{"formula": "rhombohedral InAlO3", "sg": "No. 155", "xc": "r2SCAN", "calculated band gap [eV]": 3.25}
{"formula": "C", "sg": "Fd-3m", "case": "+3.6% biaxial strain in the (001) plane, other dimensions held", "xc": "GW (G0W0 from PBE)", "calculated band gap [eV]": 4.43, "experiment": "unstrained C (diamond, Fd-3m): band gap = 5.48 eV (0 K)"}
{"formula": "hexagonal ScFe3Mn3Sn6", "sg": "No. 183", "case": "(0001)-plane biaxial strain: +0.75%", "xc": "PBE", "calculated band gap [eV]": 0.00}
{"formula": "spinel ZnIn2O4", "sg": "Fd-3m", "case": "+2.4% uniaxial strain along [001], other dimensions held", "xc": "PBE", "calculated band gap [eV]": 1.04}